{"compound": "tungsten platinum sulfide (WPtS4)", "space_group": "P2/m, #10", "method": "PBE+D3(BJ)", "density ρ [g/cm³]": 7.677, "mean nearest-neighbour distance [angstrom]": 2.402, "lattice parameter along the a axis [angstrom]": 5.198, "cell length b [angstrom]": 3.392, "lattice constant c [angstrom]": 6.224, "β (conventional cell) [deg]": 91.69}
{"compound": "SnSiGe2", "space_group": "R3m, #160", "method": "DFT-LDA", "V/N [Å³ per atom]": 24}
{"compound": "rutile VO2", "space_group": "P42/mnm", "system": "-3.6% uniaxial strain along [001]", "method": "DFT-LDA", "magnetic moment [μ_B/atom]": 0.0}
{"compound": "Nb2CN", "space_group": "R-3m, #166", "method": "r2SCAN meta-GGA", "V/N [Å³ per atom]": 11}